Pca2_1 HfO2 (111) slab in vacuum (5 cation layers), c as polar axis, peroxo groups on both surfaces from 4 additional O per 45 Å² on each
functional: r2SCAN+rVV10
remark: not checked against measurements; the relaxation didn't fully converge; without spin, though a triplet is lower in r2SCAN+rVV10
average net cation charge from Bader analysis in cation layer 1, counted from the face with positive bound charge: 2.62 e
average net cation charge from Bader analysis in cation layer 2, counted from the face with positive bound charge: 2.66 e
average net cation charge from Bader analysis in cation layer 3, counted from the face with positive bound charge: 2.66 e
average net cation charge from Bader analysis in cation layer 4, counted from the face with positive bound charge: 2.66 e
average net cation charge from Bader analysis in cation layer 5, counted from the face with positive bound charge: 2.63 e

isolated GaN(0001) slab of 7 cation planes built from the P6_3mc wurtzite phase, 2×2 periodicity, ion pairs adsorbed at 3 per 35 Å², OH⁻ on the positive side and H⁺ on the negative side
functional: r2SCAN+rVV10
remark: not checked against measurements
average net cation charge from Bader analysis in cation layer 1, counted from the face with positive bound charge: 1.74 e
average net cation charge from Bader analysis in cation layer 2, counted from the face with positive bound charge: 1.66 e
average net cation charge from Bader analysis in cation layer 3, counted from the face with positive bound charge: 1.62 e
average net cation charge from Bader analysis in cation layer 4, counted from the face with positive bound charge: 1.62 e
average net cation charge from Bader analysis in cation layer 5, counted from the face with positive bound charge: 1.62 e
average net cation charge from Bader analysis in cation layer 6, counted from the face with positive bound charge: 1.62 e